Simulation summary

| compound | space group | functional | lowest zone-centre optic mode frequency (negative when imaginary) [cm^-1] |
|---|---|---|---|
| orthorhombic Ta$_{5}$Sn | Cmmm | PET-OMat-S (machine-learned potential) | 65.14 |
| tetragonal Hf$_{4}$ZrC$_{5}$ | I4/m | DFT-PBEsol | 163.4 |
| tetragonal YZnSbO | P4/nmm | DFT-PBEsol | 57.69 |
| orthorhombic IrAsTe | Pmn2$_{1}$ | DFT-PBEsol | 95.37 |
| rhombohedral Ti$_{3}$WRu$_{4}$ | R$\bar{3}$m | SevenNet-0 (machine-learned potential) | 84.14 |
| tetragonal Ti$_{4}$NiZn | P4/mmm | DFT-PBEsol | 120.3 |
| tetragonal TiMo$_{8}$ | I4/mmm | EAM (force field) | 136.3 |
| trigonal Cs$_{2}$ScCoBr$_{6}$ | P$\bar{3}$m1 | DFT-PBEsol | 30.94 |
| monoclinic HgZn$_{4}$S$_{2}$Te$_{3}$ | Cm | PET-OMat-S (machine-learned potential) | 24.60 |
| rhombohedral RbTlI$_{2}$ | R3m | MACE-MPA-0 (machine-learned potential) | 26.89 |
| tetragonal AgCuAl$_{2}$Te$_{4}$ | I$\bar{4}$2m | MACE-MPA-0 (machine-learned potential) | 38.91 |
| monoclinic MoSi$_{3}$C$_{4}$ | Cm | DFT-PBEsol | 144.4 |
| orthorhombic CaIn$_{2}$SnBi$_{2}$ | Pmc2$_{1}$ | DFT-r2SCAN | 24.99 |
| rhombohedral IrRh$_{2}$In$_{4}$ | R$\bar{3}$m | MACE-MPA-0 (machine-learned potential) | 74.43 |
| Pd2Au6Al | C2/m | DFT-r2SCAN | 19.58 |
| orthorhombic GaAl$_{4}$PSb$_{4}$ | Imm2 | DFT-PBEsol | 53.15 |
| tetragonal SrMn$_{2}$C$_{2}$ | I4/mmm | SevenNet-l3i5 (machine-learned potential) | 80.02 |
| Co3Ni3Cu | P63/m | MACE-MPA-0 (machine-learned potential) | 133.0 |
| orthorhombic Au$_{3}$Ag$_{2}$In | Pmmn | DFT-PBEsol | 42.50 |
| hexagonal Ti$_{2}$CSb | P6$_{3}$/mmc | PET-MAD-S 1.6 (machine-learned potential) | 69.27 |
| Cs2Pt3Te4 | Fmmm | DFT-PBEsol | 36.53 |
| monoclinic TaRuSi | P2$_{1}$/m | DFT-PBEsol | 78.37 |
| tetragonal TaRuAu | I4mm | DFT-PBEsol | 118.3 |
| tetragonal AgBiF$_{4}$ | P4/mmm | PET-MAD-S 1.6 (machine-learned potential) | 68.79 |